Computed values

| Compound | Space group | Theory | Mean atomic volume [A^3/atom] |
|---|---|---|---|
| TiNbN2 | P4/mmm, No. 123 | DFT (PBE) | 10.3 |